Relaxed structures from a DFT study of Li on Al's site in InAlP2 (P-4m2)

They can include metastable forms and reference structures, such as a clean host or a free molecule. Learned potentials proposed many of the starting structures, and made any amorphous part.

A periodic cell (Al11In12LiP24, charge -2), relaxed in r2SCAN:
48
Lattice="-4.0164 -8.0328 -5.6938 4.0164 -8.0328 5.6938 -8.0328 4.0164 5.6938" pbc="T T T"
Al -6.034 -6.023 -2.893
Al -2.001 -10.039 -2.801
Li -2.009 -6.034 -2.837
P -2.012 -12.069 -1.568
P -2.002 -8.078 -1.562
P -6.022 -8.027 -1.553
P -6.032 -4.028 -1.562
P -2.009 -3.976 -1.571
In -0.032 -16.017 0.041
In -4.01 -12.051 0.002
In -0.026 -12.097 0.036
In -0.039 -8.063 -0.033
In -8.026 -8.019 -0.002
In -3.965 -8.05 -0.031
In -8.003 -3.97 0.037
In -3.973 -3.989 -0.041
In -0.051 -3.981 -0.033
P -4.012 -6.02 1.528
P -0.001 -6.02 1.511
P -0.049 -14.057 1.568
P -4.038 -10.044 1.564
P 0 -10.045 1.553
P -8.024 -6.026 1.563
P -7.98 -2.005 1.567
P -3.985 -1.998 1.557
P 0.025 -2.003 1.559
Al -2.008 -10.054 2.842
Al -6.008 -6.033 2.849
Al -1.998 -6.023 2.816
Al 1.987 -6.026 2.832
Al -6.01 -2.001 2.805
Al -1.978 -1.995 2.84
Al -6.034 -10.047 2.877
Al 1.988 -10.044 2.891
P -2.013 -8.024 4.118
P 1.999 -8.014 4.126
P -6.013 -4.014 4.135
P -2.003 -4.016 4.131
P -6.024 0 4.146
P -6.035 -12.047 4.178
P -6.026 -8.034 4.166
In -3.993 -8.076 5.73
In -0.005 -8.029 5.686
In -4.015 -4.024 5.694
P -4.018 -2.005 7.246
P -4.035 -6.019 7.254
P -0.049 -6.023 7.252
Al -2.039 -6.015 8.563

A periodic cell (Al11In12LiP24), relaxed in r2SCAN with forces of up to 0.13 eV/Å left:
48
Lattice="-4.0164 -8.0328 -5.6938 4.0164 -8.0328 5.6938 -8.0328 4.0164 5.6938" pbc="T T T"
In -3.977 -8.072 -5.608
P -3.733 -6.419 -3.639
Al -5.962 -6.149 -2.736
P -2.387 -7.872 -1.898
P -5.999 -4.067 -1.588
P -2.091 -3.801 -1.558
P -1.995 -12.015 -1.501
P -6.135 -8.131 -1.473
In -0.092 -3.995 -0.107
In -4.105 -8.04 0.003
In -7.986 -4.011 -0.024
In -4.015 -3.977 0.001
P -0.025 -9.962 1.514
P -4.027 -6.021 1.536
P -0.038 -5.991 1.495
P -0.018 -2.113 1.549
P -7.85 -2.035 1.459
P -4.02 -10.053 1.554
P -8.046 -6.025 1.551
P -3.949 -2.008 1.571
Al -10.078 -6.014 2.778
Al -6.037 -6.038 2.83
Al -2.017 -6.04 2.826
Al 1.983 -5.981 2.836
Al -5.96 -1.994 2.78
Al -6.036 -10.07 2.855
Al -2.012 -10.068 2.852
Al 2.033 -9.901 2.882
Al -1.988 -2.062 2.876
Li -9.626 -1.643 2.87
P -5.96 -8.065 4.149
P -1.964 -8.039 4.11
P -6.053 -4.012 4.094
P -6.059 -0.012 4.121
P -6.019 -12.062 4.165
P 2.043 -7.912 4.195
P -2.025 -4.063 4.167
In -8.16 -3.902 5.509
In -3.929 -8.054 5.715
In -7.93 -7.971 5.703
In 0.014 -8.046 5.708
In -0.013 -4.052 5.728
In -4.061 -4.028 5.707
In -4.121 -0.02 5.733
P -3.996 -6.018 7.25
P 0.071 -6.051 7.28
P -4.043 -2.018 7.264
Al -1.98 -6.026 8.559

A periodic cell (Al11In12LiP24, atomic moments summing to 1 μB), relaxed in r2SCAN with forces of up to 0.17 eV/Å left:
48
Lattice="-4.0164 -8.0328 -5.6938 4.0164 -8.0328 5.6938 -8.0328 4.0164 5.6938" pbc="T T T"
Al -6.074 -6.026 -2.866
P -6.046 -8.039 -1.561
P -6.056 -4.021 -1.562
P -2.01 -12.078 -1.545
P -2.027 -8.158 -1.517
P -2.022 -3.888 -1.527
In -0.009 -16.028 0.02
In 0.003 -12.089 0.017
In -8.031 -8.024 0.009
In -4.033 -8.043 -0.015
In -4.039 -4.018 -0.022
In -8.024 -3.972 0.051
P -0.017 -10.043 1.536
P -4.018 -6.029 1.536
P 0 -6.028 1.528
P -3.974 -2 1.532
P -0.065 -14.058 1.604
P -4.035 -10.053 1.553
P -8.011 -6.026 1.563
P -7.965 -1.989 1.599
P 0.011 -2.008 1.551
Al -2.021 -10.046 2.842
Al -10.024 -6.071 2.829
Al -2.009 -6.028 2.828
Li -10.03 -2.011 2.843
Al -5.977 -1.996 2.816
Al -1.991 -2.01 2.841
Al -6.029 -10.039 2.872
Al -6.009 -6.032 2.861
P -2.014 -8.035 4.12
P 2.005 -8.014 4.137
P -5.994 -4.009 4.129
P -2.006 -4.021 4.122
P -6.007 0.003 4.141
P -6.025 -12.036 4.176
P -6.013 -8.038 4.169
In -8.02 -4.018 5.645
In -3.995 -8.054 5.729
In -0.01 -8.024 5.677
In -4.001 -4.011 5.693
In -0.009 -4.027 5.692
In -8.034 0.01 5.657
P -4.016 -6.007 7.246
P -0.052 -6.026 7.243
P -4.01 -2.004 7.252
Al -6.031 -5.981 8.506
Al -6.026 -2.009 8.513
Al -2.03 -6.009 8.568

A periodic cell (Al11In12LiP24, charge +2), relaxed in r2SCAN:
48
Lattice="-4.0164 -8.0328 -5.6938 4.0164 -8.0328 5.6938 -8.0328 4.0164 5.6938" pbc="T T T"
Al -2.057 -9.975 -2.905
Al -6.549 -6.008 -2.699
P -2.108 -12.029 -1.652
P -6.101 -8.013 -1.617
P -1.972 -7.902 -1.572
P -1.974 -4.154 -1.579
P -6.145 -4.004 -1.573
In -4.086 -7.966 -0.059
In -4.09 -4.116 -0.068
In -0.155 -15.565 -0.029
In -0.159 -12.539 -0.026
In -8.202 -4.022 -0.017
In -0.003 -8.305 0.134
In 0.004 -3.77 0.117
P -4.081 -10.024 1.43
P -0.092 -6.033 1.441
P -4.027 -2.029 1.406
P -0.094 -10.379 1.533
P -8.105 -6.019 1.507
P -4.127 -6.036 1.548
P -0.054 -1.683 1.51
P -8.088 -1.994 1.593
Al -2.121 -10.063 2.774
Al 1.942 -10.114 2.781
Al -6.071 -10.025 2.764
Al -6.14 -6.047 2.847
Al -2.089 -6.034 2.785
Al 1.903 -6.028 2.756
P -10.018 -2.015 2.782
Al -5.947 -2.025 2.762
Al -2.07 -1.982 2.768
P 1.907 -8.063 4.038
P -2.092 -4 4.033
P -6.151 -12.001 4.1
P -6.164 -8.074 4.122
P -2.116 -8.061 4.067
P -6.119 -4.008 4.118
P -6.101 -0.014 4.097
Li -8.02 -2.043 4.412
In -4.14 -8.016 5.619
In -0.087 -8.036 5.573
In -4.067 -4 5.632
In -0.09 -3.984 5.578
In -4.099 -0.009 5.679
P -0.214 -6.012 7.124
P -4.124 -6.027 7.169
P -4.085 -2.016 7.19
Al -2.173 -6.001 8.514

A periodic cell (Al11In12LiP24, charge -1, atomic moments summing to 0.5 μB), relaxed in r2SCAN with forces of up to 0.16 eV/Å left:
48
Lattice="-4.0164 -8.0328 -5.6938 4.0164 -8.0328 5.6938 -8.0328 4.0164 5.6938" pbc="T T T"
Al -6.048 -6.026 -2.89
P -2.012 -12.061 -1.56
P -6.032 -8.03 -1.558
P -6.036 -4.029 -1.567
P -2.013 -8.121 -1.513
P -2.016 -3.958 -1.538
In -0.029 -16.017 0.016
In -0.011 -12.104 0.015
In -8.031 -8.021 -0.002
In -4.008 -8.042 -0.012
In -8.005 -3.962 0.033
In -4.001 -3.995 -0.027
In -0.031 -3.985 -0.035
P -4.015 -6.019 1.534
P 0.002 -6.017 1.523
P -0.041 -14.064 1.589
P -4.035 -10.051 1.56
P -0.005 -10.055 1.551
P -8.015 -6.021 1.555
P -7.987 -2.007 1.585
P -3.985 -1.998 1.554
P 0.017 -1.993 1.553
Al -2.015 -10.05 2.847
Al -10.025 -6.031 2.845
Al -2.003 -6.027 2.825
Li -10.035 -2.013 2.849
Al -6.007 -1.995 2.809
Al -1.986 -2.001 2.842
Al -6.034 -10.044 2.872
Al 2.001 -10.04 2.863
Al -6.01 -6.032 2.854
P -2.013 -8.028 4.12
P 1.996 -8.011 4.127
P -6.004 -4.012 4.132
P -2.003 -4.018 4.127
P -6.02 0.005 4.143
P -6.03 -12.037 4.175
P -6.017 -8.037 4.164
In -3.994 -8.077 5.73
In -0.01 -8.031 5.686
In -8.037 -4.029 5.658
In -4.009 -4.023 5.693
In -0.002 -4.023 5.692
P -0.049 -6.025 7.247
P -4.014 -2.005 7.244
P -4.027 -6.019 7.254
Al -6.034 -2.007 8.516
Al -2.034 -6.01 8.567

A periodic cell (Al11In12LiP24, charge +1, atomic moments summing to 0.4 μB), relaxed in r2SCAN with forces of up to 0.15 eV/Å left:
48
Lattice="-4.0164 -8.0328 -5.6938 4.0164 -8.0328 5.6938 -8.0328 4.0164 5.6938" pbc="T T T"
Al -2.057 -10.002 -2.883
Al -6.346 -5.994 -2.862
P -2.113 -12.049 -1.634
P -6.111 -7.988 -1.627
P -1.98 -7.97 -1.577
P -2.001 -4.076 -1.569
P -6.136 -4.023 -1.596
In -4.091 -7.982 -0.078
In -4.096 -4.076 -0.075
In -0.146 -15.567 -0.015
In -0.175 -12.563 0.015
In -8.169 -4.036 -0.041
In -0.027 -8.316 0.115
In -0.041 -3.738 0.102
P -4.09 -10.026 1.439
P -0.097 -6.024 1.426
P -4.035 -2.01 1.425
P -0.093 -10.369 1.541
P -8.109 -6.026 1.508
P -4.13 -6.031 1.526
P -0.053 -1.678 1.528
P -8.072 -2.031 1.571
Al -2.121 -10.069 2.783
Al 1.931 -10.094 2.812
Al -6.078 -10.03 2.776
Al -6.138 -6.054 2.842
Al -2.095 -6.027 2.77
Al 1.896 -6.026 2.765
P -9.974 -2.037 2.796
Al -5.962 -2.022 2.762
Al -2.072 -1.962 2.784
P -2.1 -3.995 4.033
P -6.146 -12.013 4.105
P -6.171 -8.077 4.137
P -2.122 -8.052 4.059
P 1.906 -8.045 4.056
P -6.121 -4.012 4.118
P -6.118 -0.015 4.107
Li -8.054 -2.024 4.412
In -4.138 -8.039 5.633
In -0.102 -8.018 5.583
In -4.075 -4.005 5.642
In -0.104 -4 5.592
In -4.095 -0.007 5.664
P -0.201 -6.012 7.147
P -4.13 -6.032 7.178
P -4.091 -2.011 7.196
Al -2.165 -6.009 8.513

A periodic cell (Al23In24LiP48, charge -2), relaxed in r2SCAN:
96
Lattice="0 8.0328 11.3876 8.0328 -12.0491 0 8.0328 12.0491 0" pbc="T T T"
In 8.008 -8.081 0.037
In 4.016 -4.008 0
In 8.026 -4.027 0.006
In 12.055 -4.029 0.007
In 4.033 0.043 0.043
In 16.046 0.042 0.044
In 4.039 3.971 0.037
In 8.03 8.042 0.002
P 8.032 -2.004 1.547
P 12.046 -2.006 1.547
P 8.059 2.01 1.544
P 12.019 2.011 1.545
P 8.032 6.018 1.542
P 12.046 6.018 1.541
P 7.988 -10.043 1.561
P 8.035 -6.021 1.554
P 4.009 -2.019 1.556
P 4.059 2.008 1.56
P 4.008 6.027 1.556
P 8.037 10.031 1.558
Al 6.025 -6.034 2.846
Al 6.016 -2.003 2.849
Al 6.022 2.008 2.795
Al 10.038 2.004 2.842
Al 14.055 2.006 2.794
Al 6.017 6.016 2.846
Al 10.038 5.992 2.844
Al 6.027 10.046 2.848
Al 10.036 -6.002 2.897
Al 10.038 -1.981 2.851
Li 2.006 2.003 2.868
Al 10.039 10.017 2.899
P 6.025 -4.02 4.144
P 2.009 -0.067 4.13
P 6.021 0.005 4.139
P 14.062 0.004 4.138
P 6.02 4.01 4.138
P 10.04 3.997 4.147
P 14.059 4.008 4.137
P 2.009 4.082 4.124
P 6.023 8.03 4.144
P 10.04 7.975 4.147
P 10.04 -3.965 4.152
P 10.042 0.013 4.157
In 8.033 -4.019 5.706
In 3.965 -0.024 5.66
In 8.014 -0.006 5.694
In 12.069 -0.006 5.693
In 0.054 4.047 5.654
In 3.961 4.046 5.657
In 8.018 4.011 5.684
In 12.062 4.012 5.684
In 4.014 8.032 5.707
In 8.033 8.032 5.699
In 12.046 8.032 5.699
In 8.084 12.027 5.661
P 4.008 2.013 7.207
P 8.032 2.007 7.247
P 12.047 2.007 7.246
P 8.031 6.012 7.245
P 12.045 6.014 7.246
P 8.037 14.066 7.206
P 8.026 -6.021 7.263
P 8.036 -2.007 7.257
P 4.018 6.029 7.263
P 4.009 10.043 7.257
P 8.022 10.032 7.254
P 12.056 10.031 7.255
Al 6.021 -2.015 8.549
Al 5.999 2.006 8.516
Al 6.022 6.028 8.543
Al 10.037 6.018 8.542
Al 14.052 6.029 8.543
Al 6.023 10.033 8.549
Al 10.037 10.037 8.535
Al 6.045 14.056 8.516
Al 10.038 14.06 8.51
Al 10.038 -2.009 8.575
Al 10.039 1.99 8.555
Al 2.005 6.043 8.561
P 6.026 0.011 9.814
P 2.006 4.01 9.832
P 6.025 4.011 9.825
P 10.041 4.011 9.839
P 14.056 4.012 9.825
P 6.022 8.021 9.833
P 10.042 8.027 9.836
P 14.057 8.022 9.834
P 6.022 12.06 9.814
P 10.04 12.054 9.825
P 10.04 0.001 9.866
P 2.007 8.036 9.871
In 8.023 8.04 11.383
In 12.057 8.04 11.385
In 8.023 12.044 11.372
In 12.056 12.044 11.371

A periodic cell (Al23In24LiP48, charge +2), relaxed in r2SCAN with forces of up to 0.14 eV/Å left:
96
Lattice="0 8.0328 11.3876 8.0328 -12.0491 0 8.0328 12.0491 0" pbc="T T T"
In 8.04 -4.162 0.019
In 8.04 -0.058 0.007
In 8.04 8.199 0.016
In 7.955 -11.547 0.096
In 7.954 -8.515 0.078
P 8.032 -6.286 1.495
P 8.034 -2.086 1.54
P 4.032 -1.978 1.536
P 12.052 -1.999 1.54
P 8.082 2.028 1.479
P 11.964 2.014 1.475
P 4.028 6.02 1.535
P 12.05 6.036 1.537
P 8.034 6.115 1.526
P 8.038 10.315 1.501
P 4.043 2.02 1.64
Al 10.038 -6.103 2.777
Al 6.041 -6.036 2.798
Al 6.031 -2.007 2.837
Al 10.043 -2.048 2.832
P 2.093 2.029 2.804
Al 6.179 2.027 2.817
Al 6.032 6.046 2.83
Al 10.037 6.078 2.826
Al 6.044 10.073 2.798
Al 10.043 10.143 2.779
Al 10.015 2.02 2.857
Al 13.707 2.022 2.989
P 10.037 -4.094 4.105
P 6.04 -4.03 4.108
P 10.043 -0.015 4.121
P 14.082 0.022 4.126
P 2.121 0.161 4.135
P 2.118 3.894 4.148
P 10.042 4.05 4.127
P 14.08 4.019 4.134
P 6.041 8.064 4.107
P 10.028 8.123 4.095
P 6.033 0.024 4.152
P 6.028 4.027 4.163
Li 4.098 2.015 4.407
In 12.044 7.979 5.628
In 4.023 8.082 5.64
In 8.04 -4.015 5.671
In 8.061 -0.001 5.71
In 12.034 0.022 5.702
In 8.06 4.026 5.715
In 12.03 4.006 5.708
In 8.039 8.051 5.671
In 8.057 12.131 5.681
In 8.053 16.018 5.695
In 4.09 -0.151 5.841
In 4.086 4.204 5.859
P 8.051 -6.033 7.204
P 8.036 -2.022 7.231
P 4.043 2.02 7.217
P 8.046 2.01 7.247
P 12.055 6.018 7.236
P 8.031 6.053 7.236
P 4.024 10.054 7.222
P 8.039 10.082 7.191
P 12.032 2.008 7.27
P 4.012 6.173 7.336
P 12.025 9.916 7.277
P 8.027 14.067 7.28
Al 6.02 -2.032 8.534
Al 10.055 -2.003 8.529
Al 10.034 6.012 8.536
Al 14.075 6.026 8.527
Al 10 10.039 8.548
Al 6.032 10.07 8.517
Al 10.052 14.088 8.542
Al 6.052 2.003 8.555
Al 10.021 1.982 8.584
Al 1.96 6.078 8.595
Al 6.057 6.06 8.587
Al 6.002 14.069 8.571
P 6.027 -0.025 9.812
P 2.015 4.048 9.842
P 6.039 4.017 9.839
P 10.037 4.004 9.846
P 14.07 4.04 9.844
P 10.02 8.023 9.824
P 14.083 8.031 9.827
P 10.04 12.068 9.808
P 9.97 -0.045 9.879
P 1.929 8.094 9.891
P 6.026 8.086 9.861
P 6.005 12.048 9.852
In 12.053 8.003 11.334
In 12.053 12.092 11.343
In 4.028 4.034 11.382
In 12.053 4.028 11.379
In 3.974 8.041 11.367
In 3.966 12.065 11.371
In 8.038 12.131 11.363

A periodic cell (Al23In24LiP48, charge +1, atomic moments summing to 0.5 μB), relaxed in r2SCAN with forces of up to 0.12 eV/Å left:
96
Lattice="0 8.0328 11.3876 8.0328 -12.0491 0 8.0328 12.0491 0" pbc="T T T"
In 8.053 -4.158 0.022
In 12.065 -4.035 0
In 8.075 -0.041 0
In 3.955 3.989 0.015
In 8.043 8.167 0.009
In 7.932 -8.478 0.116
In 8.037 -11.551 0.167
P 8.05 -6.249 1.52
P 8.054 -2.072 1.528
P 4.056 -2.027 1.514
P 12.065 -2.006 1.53
P 8.072 2.029 1.49
P 11.973 2.012 1.473
P 12.057 6.011 1.535
P 8.032 6.093 1.532
P 8.048 10.262 1.502
P 4.083 1.883 1.551
P 4.017 5.998 1.553
P 2.048 1.553 2.449
Al 6.049 -6.045 2.804
Al 6.048 -2.027 2.827
Al 10.058 -2.013 2.83
Al 6.164 1.988 2.843
Al 10.023 2.022 2.85
Al 6.024 6.018 2.836
Al 10.042 6.032 2.822
Al 10.063 10.028 2.768
Al 6.054 10.059 2.798
Al 10.043 -6.063 2.862
Al 13.776 2.043 2.931
P 6.055 -4.037 4.113
P 10.047 -4.018 4.116
P 2.144 0.007 4.054
P 6.061 -0.005 4.147
P 10.062 0.007 4.121
P 14.102 0.034 4.094
Li 3.807 2.252 4.083
P 10.048 4.028 4.136
P 14.094 4.021 4.143
P 6.04 8.049 4.111
P 10.048 8.046 4.103
P 2.077 4.042 4.194
P 5.983 4.001 4.17
In 12.065 8.006 5.644
In 8.098 12.137 5.627
In 8.054 -4.011 5.683
In 8.078 -0.011 5.709
In 12.066 0.035 5.685
In 0.065 4.03 5.695
In 8.039 4.002 5.693
In 12.05 4.02 5.707
In 8.045 8.042 5.667
In 4.026 8.087 5.656
In 4.103 -0.04 5.785
In 3.998 4.243 5.858
P 8.042 -6.008 7.241
P 8.048 -2.018 7.241
P 8.048 2.001 7.245
P 4.033 2.062 7.23
P 8.056 6.031 7.215
P 12.081 6.037 7.246
P 12.047 9.989 7.237
P 4.039 10.074 7.223
P 8.061 10.094 7.164
P 8.033 14.074 7.244
P 12.034 2.013 7.265
P 4.032 6.196 7.369
Al 6.026 -2.019 8.534
Al 10.068 -1.997 8.537
Al 6.047 2.007 8.546
Al 10.053 6.01 8.531
Al 6.058 10.08 8.497
Al 10.027 10.051 8.52
Al 10.042 14.084 8.53
Al 10.024 1.975 8.588
Al 6.091 6.047 8.565
Al 1.967 6.088 8.599
Al 14.088 6.052 8.561
Al 6.016 14.062 8.554
P 6.032 -0.014 9.814
P 2.017 4.042 9.834
P 6.057 4.015 9.834
P 10.051 4.003 9.844
P 14.076 4.031 9.837
P 10.054 8.033 9.806
P 6.102 8.074 9.805
P 10.03 12.066 9.804
P 9.961 -0.048 9.897
P 1.961 8.097 9.898
P 14.129 8.058 9.857
P 5.993 12.046 9.854
In 4.058 7.956 11.292
In 12.085 8.006 11.329
In 12.048 12.079 11.33
In 4.039 3.994 11.365
In 8.029 12.117 11.361

A periodic cell (Al23In24LiP48, charge -1, atomic moments summing to 0.5 μB), relaxed in r2SCAN:
96
Lattice="0 8.0328 11.3876 8.0328 -12.0491 0 8.0328 12.0491 0" pbc="T T T"
In 8.011 -12.002 0.022
In 8.022 -8.087 0.029
In 8.033 -4.027 0
In 4.038 0.049 0.028
In 4.042 3.967 0.025
P 4.018 -2.012 1.544
P 8.037 -2.003 1.542
P 12.049 -2.006 1.543
P 8.064 2.013 1.544
P 12.026 2.011 1.544
P 4.017 6.021 1.549
P 8.036 6.018 1.535
P 12.053 6.018 1.537
P 8.036 10.037 1.543
P 7.996 -10.053 1.571
P 8.042 -6.031 1.55
P 4.06 2.006 1.57
Al 6.03 -6.033 2.841
Al 6.022 -2.003 2.844
Al 10.042 -1.985 2.843
Li 2.013 2.017 2.846
Al 6.032 2.012 2.796
Al 10.044 2.006 2.838
Al 14.055 2.006 2.798
Al 6.025 6.019 2.841
Al 10.043 6.001 2.831
Al 6.031 10.045 2.841
Al 10.046 -6.009 2.876
Al 10.042 10.023 2.859
P 6.03 -4.019 4.137
P 10.048 -3.977 4.146
P 6.032 0.006 4.135
P 10.046 0.011 4.15
P 14.06 0.002 4.135
P 6.03 4.014 4.137
P 10.046 4.006 4.14
P 14.063 4.011 4.134
P 6.029 8.032 4.139
P 10.044 7.993 4.137
P 2.019 4.09 4.151
P 10.041 11.96 4.161
In 8.038 -4.019 5.695
In 3.991 -0.007 5.661
In 8.026 -0.004 5.688
In 12.066 -0.005 5.689
In 0.047 4.045 5.657
In 3.984 4.049 5.664
In 8.029 4.012 5.679
In 12.062 4.011 5.677
In 4.021 8.031 5.698
In 8.039 8.032 5.688
In 12.051 8.033 5.685
In 8.063 12.038 5.666
P 8.043 -2.008 7.246
P 4.02 2.014 7.217
P 8.039 2.007 7.244
P 12.05 2.007 7.242
P 8.039 6.014 7.24
P 12.049 6.015 7.235
P 8.028 10.03 7.25
P 12.06 10.031 7.246
P 8.04 14.068 7.216
P 8.031 -6.017 7.26
P 4.027 6.035 7.266
P 4.014 10.044 7.25
Al 6.03 -2.01 8.538
Al 6.016 2.009 8.521
Al 10.044 1.995 8.548
Al 6.034 6.032 8.542
Al 10.044 6.023 8.533
Al 14.053 6.029 8.534
Al 6.025 10.038 8.542
Al 10.044 10.041 8.531
Al 6.041 14.058 8.516
Al 10.045 14.061 8.515
Al 10.043 -2.009 8.561
Al 2.009 6.043 8.555
P 6.036 0.006 9.816
P 2.012 4.016 9.829
P 6.034 4.014 9.825
P 10.045 4.014 9.835
P 14.057 4.014 9.82
P 6.031 8.029 9.828
P 10.047 8.029 9.832
P 14.055 8.026 9.822
P 6.026 12.06 9.812
P 10.047 12.054 9.822
P 10.046 -0.002 9.86
P 2.011 8.041 9.865
In 4.023 4.022 11.379
In 12.058 4.006 11.386
In 8.03 8.045 11.379
In 12.061 8.043 11.38
In 8.029 12.041 11.365
In 12.063 12.041 11.367
In 8.032 16.071 11.377

A periodic cell (Al11In12LiP24, charge +2), relaxed in HSE06:
48
Lattice="-4.0164 -8.0328 -5.6938 4.0164 -8.0328 5.6938 -8.0328 4.0164 5.6938" pbc="T T T"
Al -2.068 -9.973 -2.911
Al -6.543 -6.004 -2.701
P -2.091 -12.026 -1.655
P -6.093 -8.014 -1.618
P -1.965 -7.898 -1.579
P -1.969 -4.155 -1.581
P -6.139 -3.998 -1.568
In -4.076 -7.957 -0.062
In -4.081 -4.116 -0.068
In -0.157 -15.549 -0.03
In -0.162 -12.554 -0.025
In -8.206 -4.014 -0.015
In -0.014 -8.305 0.134
In -0.009 -3.767 0.121
P -4.081 -10.017 1.42
P -0.085 -6.033 1.428
P -4.022 -2.03 1.402
P -0.094 -10.395 1.519
P -8.112 -6.018 1.503
P -0.059 -1.661 1.494
P -4.128 -6.033 1.551
P -8.09 -1.996 1.607
Al -2.117 -10.06 2.764
Al 1.936 -10.118 2.772
Al -6.065 -10.028 2.772
Al -6.145 -6.047 2.849
Al -2.082 -6.037 2.779
Al 1.898 -6.033 2.765
P -10.026 -2.011 2.782
Al -5.944 -2.022 2.767
Al -2.063 -1.989 2.767
P 1.924 -8.073 4.041
P -2.091 -4.008 4.044
P -6.163 -12.009 4.106
P -6.174 -8.074 4.128
P -2.124 -8.062 4.074
P -6.128 -4.008 4.125
P -6.111 -0.013 4.109
Li -8.021 -2.039 4.413
In -4.148 -8.024 5.624
In -0.081 -8.039 5.568
In -4.072 -3.993 5.634
In -0.075 -3.986 5.574
In -4.098 -0.016 5.679
P -0.211 -6.016 7.119
P -4.125 -6.024 7.163
P -4.086 -2.015 7.205
Al -2.173 -6.004 8.512

A periodic cell (Al11In12LiP24, charge +1, net moment 1 μB), relaxed in HSE06 with forces of up to 0.12 eV/Å left:
48
Lattice="-4.0164 -8.0328 -5.6938 4.0164 -8.0328 5.6938 -8.0328 4.0164 5.6938" pbc="T T T"
Al -2.061 -10.03 -2.89
Al -6.487 -6.008 -2.739
P -2.101 -12.066 -1.643
P -6.098 -8.006 -1.609
P -1.965 -8.034 -1.585
P -6.117 -4.019 -1.588
P -1.996 -4.016 -1.57
In -4.054 -7.982 -0.079
In -4.058 -4.063 -0.073
In -0.144 -15.544 -0.002
In -0.155 -12.544 -0.003
In -8.176 -4.031 -0.035
In -0.037 -8.32 0.105
In -0.068 -3.712 0.091
P -4.088 -10.024 1.435
P -0.102 -6.019 1.391
P -4.033 -2.006 1.429
P -0.08 -10.374 1.535
P -8.107 -6.033 1.497
P -4.117 -6.027 1.515
P -0.049 -1.655 1.524
P -8.068 -2.039 1.568
Al 1.88 -6.023 2.747
Al -2.111 -10.07 2.767
Al 1.929 -10.062 2.827
Al -6.079 -10.032 2.774
Al -6.132 -6.05 2.833
Al -2.083 -6.035 2.763
P -9.953 -2.087 2.831
Al -5.969 -2.02 2.76
Al -2.063 -1.971 2.773
P -2.09 -4.003 4.035
P -6.158 -12.009 4.115
P -6.165 -8.077 4.129
P -2.122 -8.06 4.066
P 1.918 -8.012 4.059
P -6.124 -4.01 4.117
P -6.131 -0.015 4.113
Li -8.075 -2.006 4.407
In -4.141 -8.048 5.643
In -0.09 -8.029 5.576
In -4.074 -4.012 5.629
In -0.085 -3.989 5.582
In -4.109 -0.02 5.668
P -0.211 -6.011 7.137
P -4.137 -6.029 7.171
P -4.093 -2.023 7.189
Al -2.183 -6.007 8.518

A periodic cell (Al11In12LiP24, charge -1, net moment 1 μB), relaxed in HSE06 with forces of up to 0.13 eV/Å left:
48
Lattice="-4.0164 -8.0328 -5.6938 4.0164 -8.0328 5.6938 -8.0328 4.0164 5.6938" pbc="T T T"
Al -6.045 -6.023 -2.908
P -6.036 -8.02 -1.56
P -6.016 -4.033 -1.582
P -2.025 -3.973 -1.554
P -1.999 -12.053 -1.546
P -2.006 -8.226 -1.432
In -0.038 -16.016 0.006
In 0.003 -12.108 0.035
In -4.064 -8.013 0.024
In -7.99 -3.968 -0.002
In -3.987 -3.965 -0.027
In -0.053 -3.966 -0.036
P 0 -10.059 1.549
P -8.014 -6.017 1.527
P -4.025 -5.992 1.543
P -0.002 -5.989 1.525
P 0.016 -1.985 1.54
P -0.043 -14.085 1.58
P -4.034 -10.044 1.56
P -7.975 -2.04 1.573
P -3.975 -1.986 1.563
Al -2.008 -10.046 2.846
Al -10.028 -6.069 2.794
Al -2.006 -6.029 2.832
Li -10.024 -1.994 2.826
Al -6.001 -1.99 2.8
Al -1.976 -2 2.846
Al -6.039 -10.047 2.874
Al 2 -10.039 2.891
Al -6.025 -6.031 2.86
P -2.015 -8.029 4.128
P 1.991 -8 4.12
P -6.005 -4.004 4.132
P -2.003 -4.018 4.134
P -6.039 0.004 4.142
P -6.03 -12.049 4.168
P -6.016 -8.038 4.168
In -3.996 -8.089 5.74
In -0.004 -8.027 5.687
In -7.98 -4.006 5.709
In -4.009 -4.028 5.7
In 0.001 -4.016 5.691
In -4.028 0.004 5.68
P -4.041 -6.031 7.245
P -0.056 -6.016 7.238
P -4.017 -2.003 7.238
Al -6.034 -2 8.522
Al -2.043 -6.015 8.553

A periodic cell (Al11In12LiP24, charge -2), relaxed in HSE06:
48
Lattice="-4.0164 -8.0328 -5.6938 4.0164 -8.0328 5.6938 -8.0328 4.0164 5.6938" pbc="T T T"
Al -6.04 -6.03 -2.911
Al -1.997 -10.043 -2.794
Li -2.008 -6.031 -2.838
P -2.015 -12.076 -1.565
P -2.003 -8.08 -1.559
P -6.02 -4.042 -1.572
P -2.011 -3.974 -1.564
P -6.016 -8.02 -1.547
In -0.039 -16.018 0.037
In -0.029 -12.095 0.032
In -4.01 -12.047 0.004
In -3.962 -8.056 -0.025
In -0.044 -8.075 -0.026
In -8.026 -8.018 -0.001
In -7.991 -3.966 0.029
In -3.976 -3.983 -0.037
In -0.054 -3.972 -0.027
P -4.018 -6.019 1.521
P -0.003 -6.021 1.499
P -0.048 -14.055 1.56
P 0.009 -10.055 1.558
P -4.038 -10.045 1.572
P -8.027 -6.016 1.554
P -7.977 -2.006 1.565
P -3.976 -1.999 1.562
P 0.035 -1.993 1.56
Al -2.003 -10.055 2.846
Al -6.013 -6.029 2.849
Al -2 -6.02 2.809
Al 1.986 -6.025 2.824
Al -6.007 -1.998 2.804
Al -1.969 -1.991 2.844
Al -6.034 -10.05 2.885
Al 1.991 -10.04 2.902
P -2.007 -8.018 4.116
P 1.996 -8.004 4.128
P -6.024 -4.01 4.139
P -2.004 -4.016 4.134
P -6.033 -12.053 4.188
P -6.023 -8.031 4.17
P -6.03 -0.001 4.155
In -3.987 -8.08 5.725
In -0.004 -8.035 5.688
In -4.02 -4.027 5.691
P -4.043 -6.026 7.245
P -0.065 -6.024 7.244
P -4.014 -2.008 7.24
Al -2.05 -6.017 8.563
